DFT results

Compound & System & Functional & Remark & Result \\
\hline
substitutional Yb on the Al site at the 180° domain wall lying in the (10-10) plane of wurtzite AlN & zigzag inversion domain boundary (IDB*), charge state q = 0, one defect per 93 Å² of wall & HSE06 on r²SCAN+rVV10 geometries & not checked against measurements & binding energy of the defect to the domain wall, positive for attraction 0.050 eV; unsigned energy difference of the defect between the two domains 0.000 eV \\
Si in place of Hf at the 180° domain wall on (010) in polar orthorhombic (Pca21) HfO2 & with the tetragonal pattern reversed and the polar layers in register, which is locally Pbca, charge 0, defect at (0, 0, 0) of the non-polar parent's cell, one defect per 106 Å² of wall & PBEsol on r²SCAN+rVV10 geometries & not checked against measurements & binding energy of the defect to the domain wall, positive for attraction 0.007 eV; unsigned energy difference of the defect between the two domains 0.001 eV \\
vacancy of O at the head-to-tail 90° domain wall on (101) in tetragonal PbTiO3 & charge state +2, defect at fractional coordinates (0.5, 0, 0.5) of the nonpolar parent cell, one defect per 89 Å² of domain wall & r²SCAN on r²SCAN+rVV10 geometries & not checked against measurements; the periodic cell distorts the wall's potential step; uncorrected for its images' field, which can attract the wall & binding energy of the defect to the domain wall, positive for attraction 0.252 eV; unsigned energy difference of the defect between the two domains 0.002 eV \\
W substituting for Hf at the 180° domain wall on (100) in ferroelectric orthorhombic (Pca2_1) Hf0.5Zr0.5O2 & with the tetragonal pattern reversed and the polar layers in register, cations ordered in planes that alternate along c, charge +2, defect at (0, 0, 0) of the non-polar parent's cell, one defect per 51 Å² of wall & LDA on r²SCAN+rVV10 geometries & not checked against measurements; uncorrected for its images' field, which can attract the wall & binding energy of the defect to the domain wall, positive for attraction 0.171 eV; unsigned energy difference of the defect between the two domains 0.006 eV \\
substitutional O on the N site at the 180° domain wall lying in the (10-10) plane of wurtzite GaN & zigzag inversion domain boundary (IDB*), charge state q = +1, one defect per 99 Å² of wall & HSE06 on r²SCAN+rVV10 geometries & not checked against measurements; uncorrected for its images' field, which can attract the wall & binding energy of the defect to the domain wall, positive for attraction 0.197 eV; unsigned energy difference of the defect between the two domains 0.000 eV \\
Gd substituting for Hf at the 180° domain wall on (100) in ferroelectric orthorhombic (Pca2_1) HfO2 & tetragonal mode preserved across the wall, polar layers in registry, charge state -1, defect at (0.5, 0, 0.5) in the nonpolar parent cell, one defect per 51 Å² of wall & HSE06 on r²SCAN+rVV10 geometries & not checked against measurements; the fixed cell favours places midway through a step; uncorrected for its images' field, which can attract the wall & binding energy of the defect to the domain wall, positive for attraction 0.049 eV \\
Y-for-Al and O-for-N co-substitution pair at the (11-20) 180° domain wall of wurtzite-structure AlN & IDB in the armchair configuration, complex in the +1 charge state occupying (0.333, 0.667, 0) and (-0.333, 0.333, 0) of the nonpolar parent structure, one every 107 Å² of wall & PBEsol on r²SCAN+rVV10 geometries & not checked against measurements; uncorrected for its images' field, which can attract the wall & binding energy of the defect to the domain wall, positive for attraction 0.140 eV; unsigned energy difference of the defect between the two domains 0.000 eV \\
Al in place of Hf paired with a vacancy of O at the 180° domain wall on (010) in polar orthorhombic (Pca21) HfO2 & with the tetragonal pattern reversed and the polar layers in register, which is locally Pbca, charge +1, defect at (0, 0, 0) and (-0.25, -0.25, 0.25) of the non-polar parent's cell, 3-fold O site, one defect per 53 Å² of wall & LDA on r²SCAN+rVV10 geometries & not checked against measurements; the wall slides freely from some places; uncorrected for its images' field, which can attract the wall & binding energy of the defect to the domain wall, positive for attraction 0.062 eV \\
As in place of N at the 180° domain wall on (21-30) in wurtzite AlN & an IDB* with a kink every 2½ cells, whose step moves those kinks, charge 0, one defect per 82 Å² of wall & r²SCAN on r²SCAN+rVV10 geometries & not checked against measurements; a deeper place may be missing & binding energy of the defect to the domain wall, positive for attraction 0.068 eV \\
interstitial proton bonded to nitrogen at a (10-10)-oriented 180° domain wall of wurtzite AlN & zigzag inversion domain boundary (IDB*), charge state q = +1, one defect per 93 Å² of wall & r²SCAN on r²SCAN+rVV10 geometries & not checked against measurements; the defect partly reverses its neighbours; uncorrected for its images' field, which can attract the wall & binding energy of the defect to the domain wall, positive for attraction 0.525 eV; unsigned energy difference of the defect between the two domains 0.000 eV \\
O vacancy at the 180° domain boundary on the (100) plane in polar Pca2₁ HfO2 & same tetragonal distortion in both domains, no polar-layer offset, q = +2, defect at nonpolar parent coordinates (0.25, 0.25, 0.25), 4-coordinate O site, 51 Å² of DW per defect & HSE06 on r²SCAN+rVV10 geometries & not checked against measurements; the fixed cell favours places midway through a step; uncorrected for its images' field, which can attract the wall & binding energy of the defect to the domain wall, positive for attraction 0.290 eV \\
Ce substituting for Hf at the 180° domain wall on (100) in ferroelectric orthorhombic (Pca2_1) Hf0.5Zr0.5O2 & with the tetragonal pattern reversed and the polar layers in register, cations ordered in planes that alternate along c, charge 0, defect at (0, 0, 0) of the non-polar parent's cell, one defect per 51 Å² of wall & r²SCAN+rVV10 & not checked against measurements; the wall slides freely from some places & binding energy of the defect to the domain wall, positive for attraction 0.254 eV \\
Ta_Ti at the 180° domain wall parallel to (100) in the tetragonal phase of PbTiO3 & epitaxially strained to SrTiO3 (a and b fixed), charge state q = +1, defect at fractional coordinates (0.5, 0.5, 0.5) of the non-polar parent cell, one defect per 65 Å² of wall & PBEsol on r²SCAN+rVV10 geometries & not checked against measurements; uncorrected for its images' field, which can attract the wall & binding energy of the defect to the domain wall, positive for attraction 0.040 eV; unsigned energy difference of the defect between the two domains 0.001 eV \\
La substituting for Hf at the 180° domain wall on (010) in ferroelectric orthorhombic (Pca2_1) Hf0.5Zr0.5O2 & with the tetragonal pattern kept and the polar layers in register, cations ordered in planes that alternate along c, at -2% biaxial strain across the polar axis, charge -1, defect at (0, 0, 0) of the non-polar parent's cell, one defect per 53 Å² of wall & r²SCAN on r²SCAN+rVV10 geometries & not checked against measurements; the periodic cell distorts the wall's potential step; a lower state, in which the wall leaves or distant rows reverse, isn't counted; uncorrected for its images' field, which can attract the wall & binding energy of the defect to the domain wall, positive for attraction 0.413 eV \\
wz-AlN with V_Al at the 180° DW on (11-20) & IDB in the armchair configuration, defect charge q = -3, DW area of 107 Å² per defect & HSE06 on r²SCAN+rVV10 geometries & not checked against measurements; uncorrected for its images' field, which can attract the wall & binding energy of the defect to the domain wall, positive for attraction 0.406 eV; unsigned energy difference of the defect between the two domains 0.000 eV \\
O vacancy at the 180° domain boundary on the (100) plane in polar Pca2₁ ZrO2 & same tetragonal distortion in both domains, no polar-layer offset, q = +2, defect at nonpolar parent coordinates (0.25, 0.75, 0.25), 3-coordinate O site, 51 Å² of DW per defect & r²SCAN on r²SCAN+rVV10 geometries & not checked against measurements; the defect changes its form as the wall passes; a layer can be half reversed, so the wall's places are only nominal; the wall slides freely from some places; the fixed cell favours places midway through a step; uncorrected for its images' field, which can attract the wall & binding energy of the defect to the domain wall, positive for attraction 0.510 eV \\
substitutional Si on the Al site at the 180° domain wall lying in the (10-10) plane of wurtzite AlN & IDB* in the zigzag orientation, -2% equibiaxial strain transverse to the polarization, +1 charge state, 92 Å² of boundary per defect & PBEsol on r²SCAN+rVV10 geometries & not checked against measurements; uncorrected for its images' field, which can attract the wall & binding energy of the defect to the domain wall, positive for attraction 0.108 eV; unsigned energy difference of the defect between the two domains 0.000 eV \\
Si substituting for Hf at the 180° domain wall on (010) in ferroelectric orthorhombic (Pca2_1) Hf0.5Zr0.5O2 & tetragonal pattern continued through the wall, zero offset of the polar layers, cation order of alternating c planes, one defect (q = 0) per 53 Å² of wall, located at (0, 0, 0) in the cell of the nonpolar parent & HSE06 on r²SCAN+rVV10 geometries & not checked against measurements; the defect partly reverses its neighbours & binding energy of the defect to the domain wall, positive for attraction 0.847 eV; unsigned energy difference of the defect between the two domains 0.001 eV \\
Zr_Nb defect at the (11-20) 180° domain wall in R3c LiNbO3 & Y-wall, charge state -1, defect site (0.5, 0.5, 0.5) in rhombohedral coordinates of the non-polar reference structure, 82 Å² wall area per defect & HSE06 on r²SCAN+rVV10 geometries & not checked against measurements; uncorrected for its images' field, which can attract the wall & binding energy of the defect to the domain wall, positive for attraction 0.109 eV; unsigned energy difference of the defect between the two domains 0.002 eV \\
Zr substituting for Hf at the 180° domain wall on (110) in ferroelectric orthorhombic (Pca2_1) Hf0.5Zr0.5O2 & with the tetragonal pattern reversed and the polar layers in register, cations ordered in planes that alternate along c, charge 0, defect at (0.5, 0.5, 0) of the non-polar parent's cell, one defect per 74 Å² of wall & PBEsol on r²SCAN+rVV10 geometries & not checked against measurements & binding energy of the defect to the domain wall, positive for attraction 0.022 eV; unsigned energy difference of the defect between the two domains 0.001 eV \\
Ta in place of Hf paired with N in place of O at the 180° domain wall on (010) in polar orthorhombic (Pca21) HfO2 & with the tetragonal pattern reversed and the polar layers in register, which is locally Pbca, charge 0, defect at (0, 0, 0) and (0.25, -0.25, -0.25) of the non-polar parent's cell, 3-fold O site, one defect per 53 Å² of wall & PBEsol on r²SCAN+rVV10 geometries & not checked against measurements & binding energy of the defect to the domain wall, positive for attraction -0.004 eV; unsigned energy difference of the defect between the two domains 0.392 eV \\
Y in place of Hf at the 180° domain wall on (010) in polar orthorhombic (Pca21) Hf0.5Zr0.5O2 & with the tetragonal pattern reversed and the polar layers in register, which is locally Pbca, cations ordered in planes that alternate along c, charge -1, defect at (0, 0, 0) of the non-polar parent's cell, one defect per 53 Å² of wall & r²SCAN on r²SCAN+rVV10 geometries & not checked against measurements; uncorrected for its images' field, which can attract the wall & binding energy of the defect to the domain wall, positive for attraction 0.044 eV; unsigned energy difference of the defect between the two domains 0.000 eV \\
Gd substituting for Hf at the 180° domain wall on (010) in ferroelectric orthorhombic (Pca2_1) Hf0.5Zr0.5O2 & tetragonal pattern continued through the wall, zero offset of the polar layers, cation order of alternating c planes, one defect (q = -1) per 53 Å² of wall, located at (0, 0, 0) in the cell of the nonpolar parent & PBEsol on r²SCAN+rVV10 geometries & not checked against measurements; the wall is held partway through a step, so it depends on the defects' spacing; uncorrected for its images' field, which can attract the wall & binding energy of the defect to the domain wall, positive for attraction 0.164 eV \\
substitutional Gd on the Al site at the 180° domain wall lying in the (11-20) plane of wurtzite AlN & IDB in the armchair configuration, defect charge q = 0, DW area of 107 Å² per defect & LDA on r²SCAN+rVV10 geometries & not checked against measurements & binding energy of the defect to the domain wall, positive for attraction 0.030 eV; unsigned energy difference of the defect between the two domains 0.000 eV \\
substitutional Ca on the Al site at the 180° domain wall lying in the (10-10) plane of wurtzite AlN & zigzag inversion domain boundary (IDB*), charge state q = -1, one defect per 93 Å² of wall & HSE06 on r²SCAN+rVV10 geometries & not checked against measurements; uncorrected for its images' field, which can attract the wall & binding energy of the defect to the domain wall, positive for attraction 0.138 eV; unsigned energy difference of the defect between the two domains 0.000 eV \\
Ba substituting for Hf at the 180° domain wall on (010) in ferroelectric orthorhombic (Pca2_1) Hf0.5Zr0.5O2 & Pbca-type DW (tetragonal-mode reversal, no polar-layer shift), alternating (001) cation planes, charge state -2, defect site (0, 0, 0) of the nonpolar parent, 53 Å² of DW per defect & r²SCAN+rVV10 & not checked against measurements; uncorrected for its images' field, which can attract the wall & binding energy of the defect to the domain wall, positive for attraction 0.167 eV; unsigned energy difference of the defect between the two domains 0.000 eV \\
Sc_Al + V_N complex at the (10-10)-plane 180° domain wall in wurtzite AlN & zigzag inversion domain boundary IDB*, charge state +1, defect at fractional coordinates (0.333, 0.667, 0) and (-0.333, 0.333, 0) of the non-polar parent cell, one defect per 185 Å² of wall & r²SCAN on r²SCAN+rVV10 geometries & not checked against measurements; uncorrected for its images' field, which can attract the wall & binding energy of the defect to the domain wall, positive for attraction 0.333 eV; unsigned energy difference of the defect between the two domains 0.000 eV \\
Ba_Pb at the 180° domain wall parallel to (100) in the tetragonal phase of PbTiO3 & epitaxially strained to SrTiO3 (a and b fixed), charge state q = 0, defect at fractional coordinates (0, 0, 0) of the non-polar parent cell, one defect per 65 Å² of wall & r²SCAN+rVV10 & not checked against measurements & binding energy of the defect to the domain wall, positive for attraction 0.173 eV; unsigned energy difference of the defect between the two domains 0.001 eV \\
paired Al_Zr and V_O at the 180° DW on (010) in o-ZrO2 (Pca2_1) & opposite sign of tetragonal distortion in the two domains, no polar-layer offset, local Pbca structure, defect of charge +1 at fractional coordinates (0, 0, 0) and (-0.25, -0.25, 0.25) of the paraelectric parent, 3-coordinated oxygen site, wall area 54 Å² per defect & r²SCAN on r²SCAN+rVV10 geometries & not checked against measurements; uncorrected for its images' field, which can attract the wall & binding energy of the defect to the domain wall, positive for attraction 0.042 eV; unsigned energy difference of the defect between the two domains 0.000 eV \\
substitutional Ga on the Zn site at the 180° domain wall lying in the (21-30) plane of wurtzite ZnO & stepped IDB* (a kink each 2½ cells), propagating through movement of those kinks, net defect charge +1, one defect in each 89 Å² of wall & LDA on r²SCAN+rVV10 geometries & not checked against measurements; uncorrected for its images' field, which can attract the wall & binding energy of the defect to the domain wall, positive for attraction 0.083 eV; unsigned energy difference of the defect between the two domains 0.000 eV \\
Hf in place of Ga at the 180° domain wall on (10-10) in wurtzite GaN & the zigzag inversion boundary IDB*, charge +1, one defect per 99 Å² of wall & HSE06 on r²SCAN+rVV10 geometries & not checked against measurements; uncorrected for its images' field, which can attract the wall & binding energy of the defect to the domain wall, positive for attraction 0.080 eV; unsigned energy difference of the defect between the two domains 0.000 eV \\
Mn_Ti at the 180° domain wall parallel to (100) in the tetragonal phase of BaTiO3 & epitaxially strained to SrTiO3 (a and b fixed), charge state q = 0, defect at fractional coordinates (0.5, 0.5, 0.5) of the non-polar parent cell, one defect per 65 Å² of wall & PBEsol on r²SCAN+rVV10 geometries & not checked against measurements & binding energy of the defect to the domain wall, positive for attraction 0.013 eV; unsigned energy difference of the defect between the two domains 0.000 eV \\